gaseous InCl(NEtMe)⁻, anion of: chloro(ethylmethylamido)indium / ωB97M-V//ωB97X-D3(BJ) / ground-state multiplicity: 1
[VF3(H2O)3]⁰(aq), triplet state, octahedral geometry / ωB97M-V/SMD//B3LYP-D4 with no outer waters / orbital energy of the HOMO: -9.085 eV / LUMO energy level (E_LUMO, potentially a diffuse state): 0.576 eV / continuum solvation free energy ΔG_solv: -163.8 kJ/mol / dipole moment μ: 10.95 D